Calculated properties

the gas-phase abstraction Ru(CH2CHCHCH2)(PhEt) + H → Ru(cyclo[C(CHCH3)CHCHCHCHCH])(CH2CHCHCH2) + H2 (PhEt: ethylbenzene) was studied in r2SCAN-D4//ωB97X-D3(BJ) (remark: the same calculation in ωB97M-V missed its lab check on activation energies), where its ΔH‡ (298 K, doublet path, vs. separated reactants) equals -11.5 kJ/mol.

Within HSE06 hybrid DFT, H on P's site in zinc-blende GaP (F-43m) (charge +2, H relaxed off the site) is found to have a closest H···Ga contact distance among Ga atoms adjacent to H or to its site before relaxation of 1.63 Å and a hydrogen–gallium separation (2nd–4th closest Ga atoms neighbouring H or its initial position) of 3.07 Å.